Computed values

r²SCAN+U run on α-cobalt sulphate, (001)-oriented surface, outermost layer a half layer of Co, subsurface O, from the bulk band edges finished: ionization potential (IP) = 6.47 eV
DFT-HSE06 run on molybdenum(IV) telluride (MoTe2) [P-6m2], (0001)-oriented surface, outermost layer Te, subsurface Mo, Te, Te, Mo, Te and Te, from the bulk band edges finished: ionization potential (IP) = 5.12 eV; vs lab value: MoTe2 (P63/mmc): ionisation energy 4.9 eV ((0001) face, photoemission)
r²SCAN+rVV10 run on DySI [Pmmn], (013)-oriented surface, outermost layer I, subsurface S and Dy, from the bulk band edges (remark: 4f levels left out) finished: ionization potential (IP) = 6.71 eV
DFT-r2SCAN run on BaSr3Ti4O12 [P4/mmm], (100)-oriented surface, outermost layer BaSr3O4, subsurface Ti4O8, from the bulk band edges finished: ionization potential (IP) = 3.54 eV
r²SCAN+rVV10 run on SrBiS2F [P4/nmm], (112)-oriented surface, outermost layer S (out of SrS), subsurface Bi, a half layer of F, S, Sr (out of SrS) and SrS, from the bulk band edges finished: ionization potential (IP) = 5.25 eV
DFT-HSE06 run on mercury oxide (HgO) [P3_221], (11-20)-oriented surface, outermost layer O, subsurface 2 Hg, from the bulk band edges finished: ionization potential (IP) = 7.50 eV
DFT-r2SCAN run on SrLa2Ta2N6 [I4/mmm], (001)-oriented surface, outermost layer N, subsurface La, from the bulk band edges finished: ionization potential (IP) = 3.05 eV
DFT-HSE06 run on Ba4MnSn3O12 [Im-3m], (211) surface, ending in half a plane of O over Ba2MnSnO2, from the bulk band edges finished: ionization potential (IP) = 7.02 eV